DFT results

formula & space group & system & method & remark & result \\
\hline
ZrSiO4 & I4_1/amd & N_O, charge 0, spin 1/2, about Cs symmetry, nucleus: Zr with 7 O at 2.13 to 2.33 Å and 1 N at 2.28 Å, 2.28 Å from the atom with the most spin & DD-PBE0 on HSE06 geometries & - & ⁹¹Zr quadrupole coupling constant CQ -22.1 MHz; Voronoi atomic spin population ρ -0.012 electrons \\
In-doped, O-deficient tetragonal HfO2 (P42/nmc) with In on 6.25% of cation sites and compensating vacancies on 1.56% of O sites & - & cell and ions relaxed to zero stress, single Hf30In2O63 SQS cell & HSE06 & not checked against measurements; the tetragonal cell is distorted, and is tetragonal only on average & mean optical dielectric constant 4.39 \\
Ni2TaGa intermetallic & Fm-3m & r2SCAN-optimized geometry & r²SCAN + Boltzmann transport with a constant mean free path & this method missed its lab check; the lattice has imaginary phonons at 295 K in one or more functionals & 1/(e·abs(mean RH)) at 295 K 2.17 ×10²² cm⁻³; Hall mobility per nanometre of carrier mean free path (T = 295 K) 2.34 cm2/V·s \\
TaPd2 & Immm & - & r²SCAN + Boltzmann transport & this method missed its lab check; the phonons aren't converged & ρph along the a axis at 295 K 13.3 uOhm cm; b-axis phonon-limited resistivity at 295 K 12.0 uOhm cm; ρph along the c axis at 295 K 30.1 uOhm cm; directionally averaged electron-phonon resistivity at 295 K 15.6 uOhm cm \\
O dangling bond (backed by one Si) with added H near the interface of SiO2 on Si(111) & - & d_int = 4.2 Å (in a-SiO2, from interface #1) & r2SCAN & one site in one model; the defect moves or rebonds away from this site; a lower structure may be missing; the same calculation in HSE06 missed its lab check & passivation energy relative to H2 molecules (negative if exothermic) with the Fermi level at Si midgap -0.72 eV \\
formation of Cl⁻ and neutral ZnCl(py) by DEA to ZnCl2(py) in the gas phase & - & py: pyridine & r²SCAN-D4//ωB97X-D3(BJ) & not checked against measurements & thermodynamic energy threshold E_thr at 0 K 1.14 eV \\
surface vacancy in fcc Cu(100) & - & unreconstructed surface & PBEsol + transition-state theory with r²SCAN vibrations & the same calculation in r2SCAN missed its lab check on pure metals' adatoms & log10 of the surface-defect hopping diffusivity in cm²/s at 300 °C -6.2; log10 of the surface diffusivity δD_s in cm³/s at 100 °C -24.8; log10 of the surface diffusivity δD_s in cm³/s at 300 °C -19.5; log10 of the surface diffusivity δD_s in cm³/s at 400 °C -18.0 \\
Kr–Re pair (neutral atoms, isolated) & - & lowest electronic state found, unrestricted calculation & scalar-relativistic r²SCAN & - & net number of unpaired electrons at 0.8 Å 1; net number of unpaired electrons at 0.9 Å 1; net number of unpaired electrons at 1 Å 3; net number of unpaired electrons at 1.1 Å 1; net number of unpaired electrons at 1.2 Å 1; net number of unpaired electrons at 1.3 Å 1 \\
zinc-blende GaAs & F-43m & F_As, q = 0, F displaced into an interstitial–vacancy-like geometry, n_def = 1 × 10²⁰ cm⁻³ & HSE06 (partly with r²SCAN force constants) + T-matrix and Boltzmann transport & the same calculation in r2SCAN missed its lab check & loss of lattice thermal conductivity (LTC) at 300 K 55 %; defect-induced thermal resistivity at 300 K 27 m K/kW \\
the reaction RuCl4* + Al* → RuCl3* + AlCl* on Al-terminated RuAl(100) & - & - & harmonic transition-state theory on rev-vdW-DF2 & this method missed its lab check on barriers; a bond is so stretched that an adsorbate may be little more than its pieces; the saddle is only one stage's, and another may be higher; DFT didn't follow the whole path & log10 of the reverse rate coefficient in s⁻¹ per surface site at 300 °C, for unit coverages of the reacting species 6.6 \\
the reaction Ta(CH3)3(NH3)Cl2* → Ta(CH3)3Cl2* + NH3* on N-terminated ε-TaN(10-11) & - & - & harmonic transition-state theory on RPBE//rev-vdW-DF2 & the barrier may be far too high, as the path may not begin at the reactant's lowest pose & log10 of the rate constant of the forward reaction in s⁻¹ at 200 °C 6.2; log10 of the rate constant of the forward reaction in s⁻¹ at 300 °C 7.6; log10 of the rate constant of the forward reaction in s⁻¹ at 400 °C 8.6; log10 of the reverse rate coefficient in s⁻¹ per surface site at 300 °C, for unit coverages of the reacting species -4.9 \\
4H-SiC & - & H_i-N_i associate, 4H polytype, charge 0, Cs symmetry, local vibrational mode: the 8th highest of 8, mostly of atoms other than the defect's H and N, in a phonon gap & r2SCAN & its lab check passed, but had no case like this & harmonic wavenumber 651 1/cm \\
α-cristobalite SiO2(101) with 4.9 single silanols per nm² & - & C atom (in C3H7O2Si; bonded to H and 2 O) of the adsorbed product of the step O-SiMe2(NMe2)* + HCOOH → O-SiMe2(O2CH)* + HNMe2 (earlier: SiMe2(NMe2)2 binds at O-H and loses NMe2 as HNMe2), coverage 0.61 per nm² & r²SCAN on r²SCAN+rVV10 geometries & the product may have lower forms & atoms-in-molecules (AIM) charge on C in the ground state 1.68 e \\
F on O's site in amorphous InGaZnO4 of low density (5.53 g/cm³) & - & at an O site originally bonded to In at 2.13 Å, In at 2.16 Å, In at 2.22 Å, In at 2.34 Å & r2SCAN & a learned potential made the glass; not checked against measurements; one site in one model; the ion has left its site, so it's more like an interstitial near a neutral vacancy; includes a lasting rearrangement of the glass & (+1/−1) defect level below the bottom of the conduction band -0.30 eV \\
bare (-111)-oriented monoclinic HfO2 surface & - & ordered monolayer of the carboxylic acid C9H18O2 (R-COOH → RCOO* + H*, R = octyl, H* on a surface anion), coverage 2.29 molecules nm⁻², 1 per surface cell & rev-vdW-DF2 & this kind of calculation missed its lab check & SAM thickness (uncoated surface's top atom to molecules' top atom, H atoms excluded) 4.6 Å \\
amorphous In-Ga-Zn oxide (In:Ga:Zn = 2:3:1) & - & O atom (bonded to 1 In and 2 Ga; to 3 Ga without the defect; 2.52 Å from the defect) at interstitial H (charge -1; as H on metal; nearest metals Ga at 1.5 Å, Ga at 1.9 Å, Ga at 3.1 Å, Ga at 3.6 Å and In at 3.8 Å) & r2SCAN & not checked against measurements; a learned potential made the glass; usually not the lowest form at this charge; includes a lasting rearrangement of the glass; without the cell's charged background, about 0.2 eV higher per unit of positive charge; with the core hole its sign may differ & initial-state O 1s core-level binding energy shift relative to the O average in the defect-free film 0.07 eV; initial-state oxygen 1s core-electron binding energy minus that of the same atom without the defect -0.14 eV \\
Cu2O(100) with 5.6 bridging OH/nm² (model of native copper oxide) & - & reaction Hacac → acac* + H* (by O-H scission; Hacac = acetylacetone (enol)), A = 1.43 nm² per cell & optB88-vdW//r²SCAN+rVV10 & r2SCAN+rVV10 missed its lab check on barriers & energy barrier with respect to the adsorbed state 0.81 eV; ETS relative to the separated reactants -0.11 eV \\
one Re atom on free-standing pristine monolayer 1T-ZrS2 & - & - & r²SCAN+rVV10 & this method missed its lab check; may not be converged & relative energy of the deepest site (zero: Re atom in its bulk) 3.60 eV; energy at the through-sheet saddle point with respect to bulk rhenium 5.38 eV \\
the reaction SiCl3CH3* → SiCl2CH3* + Cl* on Si-terminated CoSi2(111) & - & - & RPBE//rev-vdW-DF2 & the reactant is unbound in this method, so this means little & activation energy from the adsorbed reactant 1.40 eV \\
second transition state for cleavage of the Ge–Sn bond in the GeSn cluster model GeH2(OH)-SnH3 by HF2⁻ in water & - & 3 further explicit waters, etchant at 1 mol/L, direct path with no adduct; at this point: Ge-F forms and H transfer & ωB97M-V/SMD//B3LYP-D4 & - & IAO net charge q(Ge) of the central atom 1.22 e; IAO charge q(Sn) of the leaving atom -0.14 e; Wiberg index for the partially formed Ge-F bond 0.18 \\
amorphous SiO2 on (010) β-Ga2O3 & - & O atom (bonded to 4 Ga at 1.87 to 2.16 Å; 5.4 Å into the β-Ga2O3 from the interface) in a stack & r²SCAN ΔSCF on HSE06 geometries & atoms' shifts narrowly missed their lab check; one small model of the interface & ΔBE of O 1s (reference: mean line inside β-Ga2O3) 0.12 eV \\
CH3CNHCH2 on Ru(10-15) & - & - & optB88-vdW//rev-vdW-DF2 & the same calculation in rev-vdW-DF2 missed its lab check & formation energy relative to CH4(g), NH3(g) and H2(g) 1.81 eV \\
gas-phase dissociation Mg(NMe2)(OH) → Mg(NMe2) + OH & - & - & B2GP-PLYP-D3(BJ)//ωB97X-D3(BJ) & not checked against measurements & bond dissociation energy at 0 K 4.63 eV \\
TiN(100) (clean surface) & - & reaction Mo(MeCp)(CO)2(NO) → O* + C8H7MoNO2* (Mo(MeCp)(CO)2(NO) = dicarbonyl(methylcyclopentadienyl)(nitrosyl)molybdenum) at a full inhibitor layer of bis(dimethylamino)dimethylsilane (bound by SiMe2(NMe2)2 → SiC4H12N* + C2H6N*; 1.1 per nm²), less one molecule per cell,, 1.78 nm² surface unit cell, gas-phase pressure of 10 Pa & transition-state theory on r²SCAN+rVV10 & not checked against measurements; an unconfirmed saddle; its electronic state is in doubt; with estimated vibrations & log10 of the net rate per site in s⁻¹ at 150 °C, ignoring competing reactions 4.2; log10 of the net rate per site in s⁻¹ at 250 °C, ignoring competing reactions 4.0; log10 of the net rate per site in s⁻¹ at 350 °C, ignoring competing reactions 3.6 \\
rutile SnO2 & P42/mnm & interstitial O, charge +1, spin 1/2, about C1 symmetry, nucleus: Sn with 6 O at 1.96 to 2.11 Å, 2.11 Å from the atom with the most spin & HSE06 & the isotropic part lacks core polarization & smallest-magnitude principal value of the ¹¹⁹Sn hyperfine tensor 28.6 MHz; intermediate-magnitude principal value of the ¹¹⁹Sn hyperfine tensor 36.3 MHz; principal ¹¹⁹Sn hyperfine coupling constant of largest magnitude 37.1 MHz \\
dimerized Si0.5Ge0.5(100) (2×1) with one H at each end of every dimer, after O adsorption at an areal density of 3.3 atoms per nm² & - & surface area of 1.23 nm² per cell & RPBE//r²SCAN+rVV10 & a rebuilt layer, which a real surface needn't reach; one random arrangement of the alloy; r2SCAN+rVV10 missed its lab check on level shifts & E_vac(modified) − E_vac(unmodified), each relative to the potential deep in the slab 0.05 eV \\
surface reaction Al(CH3)F2_ads → AlF2_ads + CH3_ads over Rh(211) & - & - & r²SCAN+rVV10//rev-vdW-DF2 & this method puts whole depositions too far uphill; the slab's lower magnetic state isn't used & reaction energy for separately adsorbed reactants and products -0.59 eV \\
Al2O3/GaAs(001) stack (Ga-terminated substrate) & - & Ga atom (bonded to 4 As at 2.45 to 2.47 Å; 9.0 Å into the GaAs from the interface) in a stack & HSE06 ΔSCF & atoms' shifts narrowly missed their lab check; one small model of the interface & Ga 2p binding energy shift relative to the average inside the GaAs layer 0.01 eV \\
Ge & Fd-3m & 1/2[1-10](111) slip, shuffle-type slip, 2×10²⁰ e⁻/cm³ of free carriers & r2SCAN & - & magnitude of the slip vector 4.014 Å \\
He–Ne pair (neutral atoms, isolated) & - & lowest electronic state found, unrestricted calculation & scalar-relativistic r²SCAN & - & net number of unpaired electrons at 1.2 Å 0.00; net number of unpaired electrons at 1.3 Å 0.00; net number of unpaired electrons at 1.4 Å 0.00; net number of unpaired electrons at 1.5 Å 0.00; net number of unpaired electrons at 1.6 Å 0.00; net number of unpaired electrons at 1.8 Å 0.00 \\
sphalerite-structure Al0.75Sc0.25N:Gd (2.08 at.% of cations) & - & cell and ions relaxed to zero stress, single Al35Sc12GdN48 SQS cell & LDA & not checked against measurements & total energy difference with respect to the wurtzite phase 104.2 meV per formula unit \\
a-WO3 surface (4.1 OH nm⁻²) representing the native oxide of tungsten & - & reaction C4H9S* → C4H8 + S* + H* at a full inhibitor layer of butanethiol (bound by BuSH + OH* → C4H9S* + H2O; 4.1 per nm²), A = 1.46 nm² per cell & rev-vdW-DF2//r²SCAN+rVV10 & r2SCAN+rVV10 missed its lab check on layers' densities and losses; one patch of a glass that a learned potential made & activation energy (E_act) 1.67 eV; ΔE_rxn to the adsorbed products 0.92 eV; energy change of reaction, with the gaseous product released from the surface 1.39 eV; desorption energy E_des of the gas-phase product 0.48 eV \\